* Ba4CaMg3Ge4 [Pm]: DFT (PBEsol) ΔH_mix relative to BaCaGe (Pnma) and BaMgGe (Pnma) 5.769 meV/atom
* iron cobalt nickel selenide (FeCo2NiSe6) [R3]: HSE06 hybrid DFT DOS near EF (about ±0.4 eV) 0.297 states/eV per atom
* magnesium copper fluoride (Mg2CuF8) [C2/m]: r2SCAN meta-GGA largest local spin magnetic moment μ_spin 0.589 Bohr magnetons, median optical excitation energy 1.506 eV
* Ni3Ga2Al intermetallic [P-3m1], (10-10) facet, 10.5 Å thick film: HSEsol (remark: doubtful: it includes the strain energy of another functional's geometry) surface energy σ 2.0 J/m2
* lutetium copper cobalt phosphide (LuCuCoP2) [I-4m2], (100) facet, 7.5 Å thick film: r2SCAN meta-GGA work function Φ 3.9 eV
* ordered SnSi1.5Ge1.5C [I-4m2]: r2SCAN meta-GGA calculated band gap 0.0 eV
* tantalum iridium ruthenium silicide (Ta2IrRu5Si4) [I4/mmm]: r2SCAN meta-GGA B0 278 GPa
* NbRuPt2 intermetallic [P4/mmm], Mo_Ru, 1/8 substitution: r2SCAN meta-GGA DOS near EF (about ±0.4 eV) 0.595 states/eV per atom
* magnesium platinum silver oxide (Mg2PtAg3O6) [C2/m], (010) facet, 13.8 Å thick film: HSE06 hybrid DFT (remark: doubtful: it includes the strain energy of another functional's geometry) surface energy σ 0.8 J/m2
* MgAgP [F-43m], neutral P-on-Mg antisite, 24-atom cell, from the pure elements: WC (remark: doubtful: it includes the strain energy of another functional's geometry) defect formation enthalpy ΔHf 3.1 eV
* Ga3In4Te6Se [P-1]: r²SCAN+D3(BJ)-ATM average volume per atom 27 Å³ per atom
* Mg6S5Se [C2/m]: r2SCAN meta-GGA average volume per atom 18 Å³ per atom
* orthorhombic perovskite bismuth indate(100) surface [Pna2_1], 6.0 Å thick film: HSE06 hybrid DFT calculated band gap 3.7 eV
* ordered V3W0.5Mo0.5 [Amm2], v_V^0 (site 2 of 4), 32-atom supercell, referenced to the pure elements: HSE06 hybrid DFT (remark: doubtful: it includes the strain energy of another functional's geometry) defect formation enthalpy ΔHf 3.5 eV
* zirconium tantalum nitride (Zr5TaN6) [Pm], As_N (next to 1 Ta and 5 Zr), 1/12 substitution: HSEsol DOS near EF (about ±0.4 eV) 0.265 states/eV per atom
* In2BiS [Fddd]: HSE06 hybrid DFT DOS near EF (about ±0.4 eV) 0.264 states/eV per atom
* TiRuCoAl [F-43m], (110) surface, 10.4 Å film: r2SCAN meta-GGA surface energy σ 2.8 J/m2
* vanadium ruthenium silicide (V5RuSi2) [P-4m2], Ge_Si, 1/8 substitution: PET-OMAD-S (machine-learned potential) energy of substitution 0.6 eV
* zinc cadmium oxide (Zn2CdO3) [Cmc2_1]: CHGNet 0.3.0 (machine-learned potential) Debye temperature (elastic) 303.2 K
* TiPdPb [F-43m], neutral Pb vacancy, 24-atom cell: r2SCAN meta-GGA average outward displacement of the defect's nearest neighbors -0.895 Å, largest atomic shift in the host crystal 0.895 Å
* rubidium hexafluororuthenate(V) [R-3m], (11-20) facet, 11.7 Å thick film: r2SCAN meta-GGA valence band maximum below the vacuum level 8.4 eV
* BiPt2SbAs2 [P2_1]: r2SCAN meta-GGA density ρ 11.42 g/cc, average distance from each atom to its closest neighbor 2.582 Å, lattice parameter a 6.327 Å, length of lattice vector b 6.327 Å, lattice parameter c 6.327 Å, interaxial angle β in the conventional cell 91.20 °
* barium zinc silicide (Ba3Zn4Si4) [Immm], V_Zn^0 (3-fold site), 33-atom supercell, referenced to the pure elements: optPBE-vdW (remark: doubtful: it includes the strain energy of another functional's geometry) defect formation enthalpy ΔHf 1.2 eV
* V3Cr4 intermetallic [R-3]: r2SCAN meta-GGA DOS near EF (about ±0.4 eV) 0.855 states/eV per atom
* Hf2NbMn8Al intermetallic [P3m1], Al_Mn^0 (next to 6 Mn), 36-atom supercell, referenced to the pure elements: SevenNet-0 (machine-learned potential) defect formation enthalpy ΔHf -0.2 eV
* ordered Sn0.375Ge0.375Si0.25 [Pm]: r2SCAN meta-GGA calculated energy separation between the highest filled and lowest empty states 0.000 eV
* silver copper fluoride (AgCu4F8) [C2/m], Ag_Cu^0 (site 1 of 2), supercell size: 26 atoms: DFT-LDA (remark: doubtful: the average over energy may be far from the value at the Fermi level itself, and can even change the other way) DOS near EF (about ±0.4 eV) 0.786 states/eV per atom, spin polarization around the Fermi energy -34.54 %
* theta-Al2O3 [C2/m], Rh substituting for Al (6-fold site), 1 in 24: DFT (PBEsol) calculated widest band gap in the vicinity of the Fermi level 2.432 eV, calculated energy separation between the highest filled and lowest empty states 2.432 eV; vs experiment: undoped Al2O3 (θ, C2/m): band gap 7.4 eV
* ordered K2.5Li0.5Sb [R-3m]: OFR2 (remark: doubtful: it includes the strain energy of another functional's geometry) ΔEf -0.5 eV atom⁻¹
* SnSi3C [Imm2]: r²SCAN-L DOS near EF (about ±0.2 eV) 0.063 states/eV per atom
* CaRh2GaSi [I4mm]: BLYP DOS near EF (about ±0.4 eV) 0.401 states/eV per atom
* Sc4Pt2AgCu intermetallic [R-3m], V_Sc^0 (next to 3 Ag, 1 Cu, 4 Pt and 6 Sc), 32-atom supercell, referenced to the pure elements: MACE-MPA-0 (machine-learned potential) defect formation enthalpy ΔHf 1.7 eV